Computed values

Hf0.5Zr0.5O2 in the tetragonal P42/nmc structure with Gd replacing 12.5% of the cations, charge-balanced by vacancies on 3.12% of the O sites, film constrained in plane to the (001) net of the polar phase, biaxially strained by +2%, own lowest-energy orientation, alloy modeled by one Hf14Zr14Gd4O62 SQS | r²SCAN+rVV10 (remark: the tetragonal cell is distorted, and is tetragonal only on average) | mean Bader charge of Zr: 2.69 e